Crystal  Theory  Remark  Result
Mo3Hf electrode on a-HfO2  r2SCAN meta-GGA  a learned potential made the glass  work function of the separated electrode 3.724 eV; unrelaxed work of adhesion 3.367 J/m^2
crystalline Ti3ScN4 electrode on a-Al2O3, with 4.5 interfacial O atoms per nm²  r2SCAN meta-GGA  a learned potential made the glass  work function of the separated electrode 5.624 eV
crystalline W3Os on amorphous HfO2 with 4.5 O/nm² between them  r2SCAN meta-GGA  a learned potential made the glass  work function of the separated electrode 5.699 eV; unrelaxed work of adhesion 3.573 J/m^2
largely disordered PbRu on amorphous ZrO2 with 4.5 O/nm² between them  r2SCAN meta-GGA  a learned potential made the glass  work function of the separated electrode 4.132 eV
crystalline IrV electrode on a-HfSiO4, with 2 interfacial O atoms per nm²  r2SCAN meta-GGA  a learned potential made the glass  work function of the separated electrode 4.930 eV; unrelaxed work of adhesion 2.040 J/m^2
largely disordered BeTi electrode on a-Al2O3, with 2 interfacial O atoms per nm²  r2SCAN meta-GGA  a learned potential made the glass  work function of the separated electrode 3.766 eV; unrelaxed work of adhesion 3.666 J/m^2
Hf3Zn electrode on a-HfO2  r2SCAN meta-GGA  a learned potential made the glass  work function of the separated electrode 3.541 eV; unrelaxed work of adhesion 3.544 J/m^2
crystalline Mo3ZrN4 electrode on a-ZrO2, with 4.5 interfacial O atoms per nm²  r2SCAN meta-GGA  a learned potential made the glass  work function of the separated electrode 5.795 eV
largely disordered AlCd electrode on a-HfO2  r2SCAN meta-GGA  a learned potential made the glass  work function of the separated electrode 4.135 eV; unrelaxed work of adhesion 1.632 J/m^2
largely disordered Cd3Pt on amorphous ZrO2  r2SCAN meta-GGA  a learned potential made the glass  work function of the separated electrode 3.962 eV; unrelaxed work of adhesion 1.059 J/m^2
crystalline Os3Ta electrode on a-HfO2, with 2 interfacial O atoms per nm²  r2SCAN meta-GGA  a learned potential made the glass  work function of the separated electrode 5.122 eV; unrelaxed work of adhesion 2.681 J/m^2
Zr3Mg electrode on a-Al2O3  r2SCAN meta-GGA  a learned potential made the glass  work function of the separated electrode 3.388 eV; unrelaxed work of adhesion 2.769 J/m^2